compound & space group & method & ΔH$_f$ [eV per atom] & expt. \\
\hline
SnWO$_4$ (stannous tungstate) & No. 62 & r2SCAN & -2.0 & SnWO4 (phase not stated): formation enthalpy = -1163 kJ/mol (298 K) \\